First-principles data

orthorhombic Cu$_{2}$GeSSe$_{2}$ [Cmc2$_{1}$]; HSE06 hybrid DFT; computed smallest valence-to-conduction band gap at the same k-point: 1.123 eV